First-principles data

am-Al2O3 with 7.2 F per nm² of surface, reaction Al(HCOO)2* + F* → Al vacancy + AlF(HCOO)2(g) at a top Al atom (originally bonded to 2 O and 2 F), in-plane supercell area: 1.11 nm2
functional: HSE06-D3(BJ)//r2SCAN+rVV10
remark: not checked against measurements; a state may be metastable; one patch of a glass that a learned potential made; the surface is metastable, as it has a lower form
E_des(etch product): 3.19 eV

a-AlF3, reaction Al(NMe2)* + 2 F* → Al vacancy + AlF2(NMe2)(g) at a top Al atom (originally bonded to 5 F), in-plane supercell area: 1.39 nm2
functional: HSE06-D3(BJ)//r2SCAN+rVV10
remark: not checked against measurements; one site of one small amorphous model
E_des(etch product): 3.88 eV

ZrF4(100) in the β phase, reaction ZrCl3* + F* → Zr vacancy + ZrFCl3(g) at a top Zr atom (originally bonded to 6 F), in-plane supercell area: 1.54 nm2
functional: ωB97M-V//r2SCAN+rVV10
remark: not checked against measurements; a state may be metastable
E_des(etch product): 2.97 eV

Cl-terminated m-HfO2(-111) (9.2 Cl nm⁻²), reaction Hf(NH3)* + 4 Cl* → Hf vacancy + HfCl4(NH3)(g) at a top Hf atom (originally bonded to 4 O and 3 Cl), in-plane supercell area: 1.31 nm2
functional: HSE06-D3(BJ)//r2SCAN+rVV10
remark: not checked against measurements; includes the strain of a crowded layer; may include a rearrangement of the surface
E_des(etch product): 2.20 eV

fluorinated (10-10) facet of wurtzite-phase ZnO carrying 11.9 F per square nanometre, reaction Zn* + 2 F* → Zn vacancy + ZnF2(g) at a top Zn atom (originally bonded to 4 F and 1 O), in-plane supercell area: 1.34 nm2
functional: rev-vdW-DF2//r2SCAN+rVV10
remark: not checked against measurements; the surface is metastable, as it has a lower form
E_des(etch product): 2.21 eV

fluorinated β-Ga2O3(010) with 11.6 F/nm², reaction Ga(CH3COO)2* + F* → Ga vacancy + GaF(CH3COO)2(g) at a top Ga atom (originally bonded to 3 F and 2 O), in-plane supercell area: 1.37 nm2
functional: ωB97M-V//r2SCAN+rVV10
remark: not checked against measurements; a state may be metastable; the surface is metastable, as it has a lower form
E_des(etch product): 6.07 eV

HfF4(100), reaction Hf(SCH3)3* + F* → Hf vacancy + HfF(SCH3)3(g) at a top Hf atom (originally bonded to 6 F), in-plane supercell area: 1.52 nm2
functional: RPBE//r2SCAN+rVV10
remark: not checked against measurements; a state may be metastable
E_des(etch product): 0.31 eV